Computed values

When a (100) slab of Co5IrNi in I4mm (t_film = 6.3 Å) is calculated with BLYP, the DOS within ~0.2 eV of EF is 1.227 states/eV per atom, the spin polarisation near the Fermi level is -51.13 % and the maximum atom-resolved spin moment is 1.867 Bohr magnetons.
When a (100) slab of Cu2Si2Zr in I4/mmm (t_film = 11.2 Å) is calculated with PBEsol, the DOS within ~0.2 eV of EF is 0.438 states/eV per atom.
We ran PBEsol on a (11-20) slab of C3HfNbW in P3m1 (t_film = 7.9 Å) and found that its DOS within ~0.2 eV of EF is 0.423 states/eV per atom.
We ran r2SCAN+SOC on the (110) surface of AuCu2 in I4/mmm (6.5 Å film) and found that its DOS within ~0.2 eV of EF is 0.270 states/eV per atom.